Simulation summary

crystal; space group; theory; result
AgIn4Sn; Fddd; DFT-r2SCAN; "reflectance (λ = 450 nm) 85 %; reflectance (λ = 550 nm) 85 %; reflectance (λ = 633 nm) 86 %; reflectance (λ = 650 nm) 86 %"
K₂SrPuF₈; I4̄m2; r²SCAN+U; volume per atom 16 Å^3/atom
Hf2TiAgC; P4/mmm; DFT-r2SCAN; "shortest Ti–C distance 2.11 angstrom; shortest Hf–C distance 2.23 angstrom; shortest Hf–Ag distance 3.07 angstrom"
Hf₂C; P3̄m1; DFT-r2SCAN; average imaginary part of the interband relative permittivity (800–2500 nm) 21
Ca₂Pd₄Ge₃Si; P4̄m2; DFT-r2SCAN; "C11 141 GPa; C12 57.8 GPa; C13 98.2 GPa; C33 143 GPa; C44 37.3 GPa; C66 20.9 GPa"
TaRhGa; P6₃/mmc; DFT-r2SCAN; density of states at the Fermi energy including spin-orbit interaction 0.57 per eV per atom
Ba₂Pd₆AgB; R3̄m; DFT-r2SCAN; "N_5d(E_F) of Ba in states/(eV·Ba atom) 0.21; N_4d(E_F) of Pd in states/(eV·Pd atom) 0.10; N_4d(E_F) of Ag in states/(eV·Ag atom) 0.041; N_2p(E_F) of B in states/(eV·B atom) 0.34"
Hf₃Zr₃MnBi₂; P6̄2m; DFT-r2SCAN; "magnitude of e²qQ/h at the Zr site 31.2 MHz; highest Zr NQR frequency 8.74 MHz; V_zz(Mn) 2.48 ×10²¹ V/m²; η of the EFG at Mn 0.10; magnitude of e²qQ/h at the Mn site 19.8 MHz; highest Mn NQR frequency 5.92 MHz"
Sc₃RuAu₂; P4/mmm; DFT-r2SCAN; "plasma frequency 5.23 eV; root mean square (RMS) electron velocity on the Fermi surface 5.87 ×10⁵ m/s; ρλ 11.3 ×10⁻¹⁶ Ω m²; ħω_p,min 5.04 eV; maximum plasma frequency 5.60 eV; resistivity × MFP along the best axis 9.68 ×10⁻¹⁶ Ω m²"
Fr2CdS2; Ibam; DFT-HSE06; calculated band gap 2.9 eV
Co₂RhCl₈; C2/m; r²SCAN+U+rVV10; "plasma frequency 0.29 eV; root mean square (RMS) electron velocity on the Fermi surface 0.77 ×10⁵ m/s; ρλ 483 ×10⁻¹⁶ Ω m²; ħω_p,min 0.22 eV; maximum plasma frequency 0.39 eV; resistivity × MFP along the best axis 296 ×10⁻¹⁶ Ω m²"
La₃In; I4/mmm; DFT-r2SCAN; "product of resistivity and electron mean free path along the least favourable axis 14.6 ×10⁻¹⁶ Ω m²; degree of transport spin polarisation 9 %"